DFT results

compound  space group  functional  remark  ΔHf [eV atom⁻¹]  experiment
NbRu2Ti  Fm-3m  AM05+SOC  -  -0.5  -
Sc3C  R-3m  LDA  -  -0.3  -
KBaOH  P4/nmm  LDA  doubtful: it includes the strain energy of another functional's geometry  -1.3  -
Ti3W3Ge2Si  P-62m  SCAN  doubtful: it includes the strain energy of another functional's geometry  -0.4  -
V3PtN  Pm-3m  RPA@r²SCAN  -  -0.8  -
PbZn4SeTe4  I4/mmm  r2SCAN  -  -0.3  -
Rb2LuScS4  P-3m1  optB88-vdW  -  -2.1  -
Ga3NPSb  P3m1  LDA  doubtful: it includes the strain energy of another functional's geometry  -0.1  -
Y2Pt3AuAl2  P3m1  HSE06  doubtful: it includes the strain energy of another functional's geometry  -1.2  -
RuPt3  Pmmm  r2SCAN  -  0.0  -
cadmium aluminum oxide  P-42m  HSE06  -  -2.4  CdAl2O4 (phase not stated): formation enthalpy -1919 kJ/mol (298 K)
RuRh3  Pm-3m  HSE06  doubtful: it includes the strain energy of another functional's geometry  0.0  -
TaNbZn  P4/nmm  SG4  -  0.1  -
In3Al2P4Sb  R3m  SCAN+rVV10  doubtful: it includes the strain energy of another functional's geometry  -0.4  -
nickel disilicide  Fm-3m  RPA@r²SCAN  -  -0.2  formation enthalpy -20.7 kcal/mol (CaF2 type)
Ti2CN4  P-3m1  RPA@r²SCAN  -  -0.8  -
KCdCl2Br  P4/mmm  LDA  -  -1.5  -
HfRuCoSi  F-43m  OFR2  -  -0.6  -
Cs2InScS4  P-3m1  LDA  -  -1.5  -
La2AgSi  Fm-3m  HSE06  -  -0.5  -
PdAg2F6  P-31m  PBEsol  -  -1.2  -
ScRhGa5  P4/mmm  MS1  -  -0.6  -
Al3BN2P2  Cm  SG4  -  -0.6  -
SrPt3Sn2  P6/mmm  rSCAN  -  -0.7  -